Simulation summary

AM05 run on TiIrCuAl (F-43m) (remark: without LO-TO splitting) finished: highest-frequency Γ mode without LO–TO splitting = 309 cm^-1
r²SCAN run on KGdTe2 (potassium gadolinium telluride) (R-3m, rhombohedral), uniaxial [0001] strain of -0.8% (remark: without LO-TO splitting) finished: highest-frequency Γ mode without LO–TO splitting = 147 cm^-1
GFN1-xTB (tight binding) run on Si2Ge3C (Imm2) (remark: without LO-TO splitting) finished: highest-frequency Γ mode without LO–TO splitting = 497 cm^-1
r²SCAN run on AlBAs2 (P-4m2), -1% biaxial strain in the (100) plane (remark: without LO-TO splitting) finished: highest-frequency Γ mode without LO–TO splitting = 639 cm^-1